Computed values

DFT (PBEsol) gives the band of the S-H stretch of weakly hydrogen-bonded SH bonded to Mo (one mode per cell) at the reacting site after the step O-MoOCl3* + H2S → O-MoOCl2(SH)* + HCl (earlier: MoOCl4 binds at O-H and loses Cl as HCl) on hydroxylated α-cristobalite SiO2(101) (single silanols, 4.9 OH/nm²) (1.6 nm² per periodic cell) (remark: such values missed their lab check in r2SCAN+rVV10; the product may have lower forms) a harmonic vibrational frequency of 2538 cm⁻¹.